Calculated properties

## 4H-SiC (space group P6<sub>3</sub>mc, No. 186), C self-interstitial neighboring C-site S, on the hexagonal site of C, net spin 0 μB at charge 0 and 1 μB at charge -1
HSE06 hybrid DFT results
remark: it has rearranged away from the named sites; from an extrapolated curve; such barriers missed their lab check, and real ones can be far lower
Marcus barrier for electron capture in charge state 0: 0.07 eV

## Ge<sub>4</sub>Se<sub>3</sub>S (space group P-1, No. 2), Ge-site Rh, an ordered alloy, on the 2i site with 1 S + 2 Se neighbours at a mean 2.53 Å
r2SCAN+rVV10 with HSE06 band edges results
remark: a charge may not be stable
lowest stable net charge: -3 e